Simulation summary

| Formula | Symmetry | Case | Theory | Remark | Result |
|---|---|---|---|---|---|
| otherwise clean silicon (001)-(2×1) surface | - | reaction CH3* + H* → CH4(g) (recombinative desorption) at facing atoms of two dimer rows (Ge-CH3 and Ge-H), surface cell area 2.36 nm² | HSE06-D3(BJ)//r2SCAN+rVV10 | r2SCAN+rVV10 missed its lab check on barriers; a bare dimer is flat rather than buckled in some state; a state with two lone dangling bonds may have a lower, spin-polarized form | activation barrier 2.37 eV |
| wurtzite ZnS with 4.17% Mg on the cation sublattice | - | fully relaxed Zn₄₆Mg₂S₄₈ supercell, one special quasi-random structure | r2SCAN+rVV10 | - | average Born effective charge of Zn perpendicular to the c axis 1.92 e; mean Z*_zz of Zn (z ∥ c) 2.01 e; average Born effective charge of Mg perpendicular to the c axis 1.93 e; mean Z*_zz of Mg (z ∥ c) 2.05 e; average Born effective charge of S perpendicular to the c axis -1.92 e; mean Z*_zz of S (z ∥ c) -2.02 e |
| N vacancy with added O near the SiO₂/Si₃N₄ interface | - | in the amorphous Si₃N₄, 1.8 Å away from interface 1 | HISS | one site in one model; not checked against measurements | E_bind of O (isolated-atom reference, positive = stable against loss of the atom), same charge -1 with and without the atom 7.76 eV; binding energy E_b referenced to an isolated O atom, positive for a bound state, for the Fermi level at the conduction band minimum of amorphous Si₃N₄ 7.76 eV |
| RuO2 | P42/mnm | rutile-type structure, in tension along [110], other stresses relaxed | r2SCAN | run without spin, though a magnetic state lies lower at the highest stress | σ_true (tension, ε = 1%) 4.49 GPa; σ_true (tension, ε = 2.5%) 10.7 GPa |
| unpassivated (110) face of rutile-structured TiO₂ | - | ordered monolayer of the carboxylic acid C12H24O3 (R-COOH → RCOO* + H*, R = 11-hydroxyundecyl, H* on a surface anion), 2-molecule cell, 5.23 molecules/nm² | BEEF-vdW on rev-vdW-DF2 geometries | not checked against measurements; sensitive to the slab's thickness; not every molecule is bonded to the surface; protons moved, so the layer isn't quite the equation's product | reaction energy per molecule relative to the uncoated surface and gas-phase molecules (negative = favorable) -1.71 eV |
| protolytic elimination of HF from WOF₄ + CH₃SH to form WO(CH₃S)F₃ in the gas phase | - | - | ωB97X-D3(BJ) | - | S(products) − S(reactants) at 298 K and 1 bar -9.4 J/(mol K); ΔZPVE from reactants to products 0.3 kJ mol⁻¹ |
| non-crystalline In-Zn oxide of metal composition In:Zn = 1:2 | - | Zn atom (bonded to 4 O; 3.90 Å from the defect) at an O vacancy (charge 0; the missing O was bonded to 2 In and 1 Zn; nearest metals In at 1.6 Å, Zn at 1.6 Å, In at 2.1 Å, Zn at 2.9 Å and Zn at 3.2 Å) | r2SCAN | not checked against measurements; a learned potential made the glass; with the core hole its sign may differ | initial-state Zn 1s binding energy relative to the average for zinc in the defect-free film 0.10 eV; ΔE_B(Zn 1s, initial state) with respect to the same site in the defect-free cell 0.06 eV |
| amorphous In-Ga-Zn oxide (In:Ga:Zn = 1:3:6) | - | Ga atom (bonded to 4 O; 2.67 Å from the defect) at interstitial H (charge -1; as H on metal; nearest metals Zn at 1.6 Å, In at 2.2 Å, Zn at 2.6 Å, Ga at 2.7 Å and Ga at 3.1 Å) | HSE06 on r2SCAN geometries | such values missed their lab check; a learned potential made the glass; usually not the lowest form at this charge; includes a lasting rearrangement of the glass | nuclear quadrupole coupling constant C_Q of ⁷¹Ga -14.0 MHz |
| germanium (100)-(2×1) surface with one SH group and one hydrogen atom per dimer and the groups lined up on one side of the row | - | gain peak (mostly the antisymmetric deformation of CH3 bonded to Si) in the infrared difference spectrum (after less before, reacting groups only, field normal to the surface, 20 cm-1 line width) of the step S-H* + SiMe3(NMe2) → S-SiMe3* + HNMe2, 1.3 nm² supercell | r2SCAN+rVV10 | the product may have lower forms | harmonic vibrational wavenumber ν̃ 1438 cm-1 |
| clean GaP (110) facet | - | reaction As (adatom) + P (top layer) → As (top layer) + P (adatom) (an adatom's exchange into the top layer), surface cell area 1.25 nm² | transition-state theory on r2SCAN+rVV10 | not checked against measurements | log k (base 10, s⁻¹), 400 °C 6.1; log k (base 10, s⁻¹), 550 °C 7.3; log k (base 10, s⁻¹), 700 °C 8.1 |
| reaction RhO(EtCp)* → Rh(EtCp)* + O* on Rh(100) | - | - | harmonic transition-state theory on optB88-vdW//rev-vdW-DF2 | the same calculation in rev-vdW-DF2 missed its lab check on barriers; a bond is so stretched that an adsorbate may be little more than its pieces | log10 k_f(200 °C) in s⁻¹ 8.8; log10 k_f(300 °C) in s⁻¹ 9.5; log10 k_f(400 °C) in s⁻¹ 9.9 |
| a-In–Ga–Zn–O with cation ratio In:Ga:Zn = 2:1:3 | - | O atom (bonded to 2 In and 1 Ga; 2.73 Å from the defect) at an O vacancy (charge +2; the missing O was bonded to 3 In and 1 Ga; nearest metals In at 2.2 Å, In at 2.3 Å, In at 2.5 Å, Ga at 2.6 Å and Ga at 3.1 Å) | r2SCAN | such values missed their lab check; a learned potential made the glass | C_Q(¹⁷O) 4.83 MHz; EFG asymmetry parameter η 0.56 |